Simulation summary

When the (3 1 0) surface plane of thorite (thorium silicate) is calculated with DFT (r2SCAN), the surface energy is 1.12 J/m².
We ran DFT (r2SCAN) on the (001) surface of Fe2Co4AlGe [P4/mmm] and found that its surface energy is 2.67 J/m².
When the (1 1 3) surface plane of tetragonal FeMnMo [P4122, tetragonal] is calculated with DFT (r2SCAN), the surface energy is 2.47 J/m².
When the (1 0 1) surface plane of orthorhombic AlPt5Li2 [Immm, orthorhombic] is calculated with DFT (r2SCAN), the surface energy is 1.50 J/m².
We ran DFT (r2SCAN) on the (11-20) surface plane of rhombohedral CoMn3Si4 [R3, rhombohedral] and found that its surface energy is 1.75 J/m².
We ran DFT (r2SCAN) on the (1 0 0) surface plane of orthorhombic Zn3CuIr [Cmmm, orthorhombic] and found that its surface energy is 1.54 J/m².
When the (11-21) surface of Zr3TaOs3Si2 [P-62m] is calculated with DFT (r2SCAN), the surface energy is 2.40 J/m².
When the (11-20) surface plane of trigonal Mn11V3Nb4 [P-3m1, trigonal] is calculated with DFT (PBEsol), the surface energy is 3.10 J/m².
When the (201) surface of PdIn [P213] is calculated with DFT (PBEsol), the surface energy is 1.13 J/m².
When the (0 0 1) surface plane of monoclinic Sb4Po4SeS [P2/m, monoclinic] is calculated with r2SCAN+D4, the surface energy is 0.16 J/m².
We ran DFT (r2SCAN) on the (001) surface of YCo [I41/amd] and found that its surface energy is 0.81 J/m².
We ran r2SCAN+rVV10 on the (20-1) surface of HgZn4Se5 [P21] and found that its surface energy is 0.45 J/m².
When the (3 3 1) surface plane of elpasolite EuKCs2F6 is calculated with r2SCAN+rVV10 (remark: may be polar), the surface energy is 0.43 J/m².
When the (210) surface of Hg4Po3Te [P-43m] is calculated with r2SCAN+rVV10, the surface energy is 0.29 J/m².
When the (0 1 0) surface plane of orthorhombic Co4ThLaB4 [F222, orthorhombic] (non-spin-polarized) is calculated with DFT (r2SCAN), the surface energy is 1.87 J/m².
When the (110) surface of CuAs2 [P21/c] is calculated with DFT (r2SCAN), the surface energy is 0.58 J/m².